Computed values

## the gas-phase dissociative ionization e⁻ + Ru(EtCp)Me(CO) → Ru(EtCp)(CO)⁺ + CH3 + 2 e⁻
r2SCAN-D4//ωB97X-D3(BJ) results
remark: not checked against measurements
thermochemical onset at 0 K: 8.77 eV

## neutral loss of NH3 on electron ionization of gaseous AlCl(NH3) (products: AlCl⁺ + NH3 + 2 e⁻)
B2GP-PLYP-D3(BJ)//ωB97X-D3(BJ) results
remark: not checked against measurements
thermochemical onset at 0 K: 9.56 eV

## gas-phase electron-impact dissociative ionization AsH3 + e⁻ → H⁺ + AsH2 + 2e⁻
CCSD(T)//ωB97X-D3(BJ) results
thermochemical onset at 0 K: 16.71 eV

## gas-phase dissociative attachment (e + MoOCl(OH) → OH + MoOCl⁻)
CCSD(T)//ωB97X-D3(BJ) results
remark: not checked against measurements; some of this molecule's thresholds have a large triples correction; a ground state's spin is unsure
thermochemical onset at 0 K: 3.04 eV

## the gas-phase dissociative electron attachment e⁻ + Mo(dmae)2 → Mo(dmae)⁻ (rearranged) + dmae, dmae: 2-dimethylaminoethoxo
PBE0-D3(BJ)//ωB97X-D3(BJ) results
remark: not checked against measurements; a ground state's spin is unsure
thermochemical onset at 0 K: 4.63 eV

## gas-phase dissociative ionization e⁻ + Ni(EtCp)F → Ni(EtCp)⁺ + F + 2 e⁻
B2GP-PLYP-D3(BJ)//ωB97X-D3(BJ) results
remark: not checked against measurements; a ground state's spin is unsure
thermochemical onset at 0 K: 11.87 eV

## H⁻ formation from gaseous GeHI2 by electron-induced ion-pair dissociation, leaving GeI2⁺
CCSD(T)//ωB97X-D3(BJ) results
remark: not checked against measurements
thermochemical onset at 0 K: 9.71 eV

## Br-atom loss on electron ionization of gaseous LaCl2Br (products: LaCl2⁺ + Br + 2 e⁻)
B2GP-PLYP-D3(BJ)//ωB97X-D3(BJ) results
remark: not checked against measurements
thermochemical onset at 0 K: 10.61 eV

## gas-phase dissociative ionization e⁻ + GeH2MeCl → GeH2Cl + CH3⁺ + 2 e⁻
CCSD(T)//ωB97X-D3(BJ) results
remark: not checked against measurements
thermochemical onset at 0 K: 13.22 eV

## the gas-phase dissociative ionization e⁻ + Ta(tBu)Cl4 → Ta(tBu)Cl3⁺ (rearranged) + Cl + 2 e⁻
r2SCAN-D4//ωB97X-D3(BJ) results
remark: not checked against measurements
thermochemical onset at 0 K: 10.13 eV

## Cl⁻ formation from gaseous SiHFClI by electron-induced ion-pair dissociation, leaving SiHFI⁺
PBE0-D3(BJ)//ωB97X-D3(BJ) results
remark: not checked against measurements
thermochemical onset at 0 K: 8.94 eV

## CO⁺ + FeBr2 + 2e⁻ fragmentation channel of gas-phase FeBr2(CO) under electron impact
r2SCAN-D4//ωB97X-D3(BJ) results
remark: not checked against measurements
thermochemical onset at 0 K: 14.64 eV